First-principles data

According to LAK on r2SCAN geometries, a Zn atom (bonded to 3 O; to 4 O without the defect; 3.06 Å from the defect) at an O vacancy holding two H (charge 0; as two H on metals; the missing O was bonded to 2 Ga and 1 Zn; nearest metals Ga at 1.8 Å, Zn at 2.0 Å, Ga at 2.8 Å, Zn at 3.2 Å and Zn at 3.3 Å) in amorphous Ga-Zn-O with Ga:Zn = 1:5 (remark: such values missed their lab check; a learned potential made the glass; includes a lasting rearrangement of the glass) has a ⁶⁷Zn NMR quadrupolar coupling parameter C_Q of 50.8 MHz. At the r²SCAN level, a Zn atom (bonded to 5 O; to 4 O without the defect; 2.46 Å from the defect) at an O vacancy (charge +2; the missing O was bonded to 2 Ga and 1 Zn; nearest metals Ga at 2.0 Å, Ga at 2.3 Å, Zn at 2.5 Å, Ga at 3.1 Å and Ga at 3.4 Å) in amorphous Ga-Zn-O with Ga:Zn = 2:1 (remark: such values missed their lab check; a learned potential made the glass; includes a lasting rearrangement of the glass) shows a ⁶⁷Zn NMR quadrupolar coupling parameter C_Q of -25.1 MHz and an electric field gradient asymmetry parameter of 0.47. According to r²SCAN, a Zn atom (bonded to 4 O at 1.92 to 2.06 Å) in amorphous In-Zn-O with In:Zn = 1:5 (quenched structure 5, no defects) (remark: such values missed their lab check; a learned potential made the glass) has a ⁶⁷Zn NMR quadrupolar coupling parameter C_Q of -17.6 MHz and an electric field gradient asymmetry parameter of 0.40. According to LAK on r2SCAN geometries, a Zn atom (neighbours O at 1.85, 1.90 and 1.94 Å; nearest metal Ga at 2.98 Å; 2.41 Å from the defect) at an O vacancy (charge +2; the missing O was bonded to 2 Ga and 1 Zn; nearest metals Ga at 1.6 Å, Ga at 2.0 Å, Zn at 2.4 Å, Ga at 3.3 Å and Zn at 3.3 Å) in amorphous multicomponent oxide with In, Ga and Zn cations in a mole ratio of 1:3:6 (remark: such values missed their lab check; a learned potential made the glass; includes a lasting rearrangement of the glass) has a ⁶⁷Zn NMR quadrupolar coupling parameter C_Q of 57.9 MHz and an electric field gradient asymmetry parameter of 0.17. According to HSE06 on r2SCAN geometries, a Zn atom (bonded to 4 O; 2.75 Å from the defect) at interstitial H (charge -1; as H on metal; nearest metals In at 1.8 Å, Zn at 2.7 Å, In at 2.9 Å, In at 3.3 Å and Ga at 3.3 Å) in amorphous multicomponent oxide with In, Ga and Zn cations in a mole ratio of 10:1:1 (remark: such values missed their lab check; a learned potential made the glass; the structure isn't a minimum in HSE06; usually not the lowest form at this charge) has a ⁶⁷Zn NMR quadrupolar coupling parameter C_Q of 30.2 MHz. At the r²SCAN level, a Zn atom (bonded to 4 O; 3.80 Å from the defect) at an O vacancy (charge 0; the missing O was bonded to 2 Ga and 1 Zn; nearest metals Ga at 1.5 Å, Ga at 1.7 Å, Ga at 3.5 Å, Ga at 3.6 Å and Zn at 3.6 Å) in amorphous Ga-Zn oxide (Ga:Zn = 1:1) (remark: such values missed their lab check; a learned potential made the glass; includes a lasting rearrangement of the glass) shows a ⁶⁷Zn NMR quadrupolar coupling parameter C_Q of 14.0 MHz and an electric field gradient asymmetry parameter of 0.75. At the r²SCAN level, a Zn atom (bonded to 4 O at 1.85 to 2.21 Å) in amorphous In-Zn-O with In:Zn = 1:3 (quenched structure 6, no defects) (remark: such values missed their lab check; a learned potential made the glass) shows a ⁶⁷Zn NMR quadrupolar coupling parameter C_Q of -37.6 MHz and an electric field gradient asymmetry parameter of 0.47. At the r²SCAN level, a Zn atom (bonded to 4 O; 3.24 Å from the defect) at an O vacancy (charge +2; the missing O was bonded to 2 In and 2 Zn; nearest metals Zn at 2.2 Å, In at 2.5 Å, In at 2.6 Å, Zn at 2.7 Å and Zn at 3.1 Å) in amorphous In-Zn oxide (In:Zn = 1:2) (remark: such values missed their lab check; a learned potential made the glass) shows a ⁶⁷Zn NMR quadrupolar coupling parameter C_Q of -11.3 MHz and an electric field gradient asymmetry parameter of 0.75.